DFT results

Boltzmann equation in r2SCAN gives MgHgSi2P4 [I-4, #82] a relative coherence contribution to the lattice thermal conductivity at 300 K (BTE, r2SCAN) of 1.66 %, a lattice thermal conductivity anisotropy ratio κ_max/κ_min at 300 K (BTE, r2SCAN) of 1.02, a 300 K lattice thermal conductivity (LTC) in the lowest-κ direction from r2SCAN Boltzmann transport calculations of 7.10 W/(m·K), a r2SCAN Boltzmann-equation mean phonon linewidth relative to frequency at 300 K of 1.19 % and a lattice thermal conductivity (κ_xx + κ_yy + κ_zz)/3 at 300 K (r2SCAN, BTE) of 7.22 W/(m·K).
DFT (r2SCAN) gives the (100) surface of Nb2NiSi2 [P4/mbm] (no spin) a specific surface energy of 2.05 J/m2.
DFT (r2SCAN) predicts that a (0001) slab of Na-Sr-Cd compound Na2Sr2Cd15 [R-3m, #166] has a specific surface energy of 0.59 J/m2.
r2SCAN+rVV10 predicts that a (1 2 0) slab of Ca5Al2Sb6 (calcium aluminum antimonide) [Pbam, #55] has a specific surface energy of 0.80 J/m2.